| Crystal | Symmetry | Case | Functional | Remark | Step-induced dipole moment μ per edge repeat (μ > 0 lowers the work function) [D] |
|---|---|---|---|---|---|
| Co | Fm-3m | step along [011] on the (100) surface, unreconstructed, one layer high, from the vicinal (7 -1 1) surface with terraces 8.6 Å wide | LDA on rescaled PBEsol geometries | such dipoles came out smaller than the few measured ones | 0.070 |